Calculated properties

| crystal | system | theory | remark | shift of the onset of the O K-edge absorption (relative to the same atom without the defect) [eV] | shift of the centroid of the O K-edge absorption (relative to the same atom without the defect) [eV] |
|---|---|---|---|---|---|
| amorphous InGaZnO4 | O atom (neighbours Ga at 1.91 Å (which has 4 O), Zn at 1.93 Å (4 O), Zn at 2.13 Å (4 O), In at 2.18 Å (3 O); 2.52 Å from the defect) at an O vacancy (charge 0; the missing O was bonded to 3 In and 1 Zn; nearest metals In at 1.3 Å, In at 2.1 Å, Zn at 2.2 Å, In at 2.9 Å and Ga at 3.0 Å) | LAK with a full core hole on r²SCAN geometries | such values missed their lab check; a learned potential made the glass | -0.03 | -0.17 |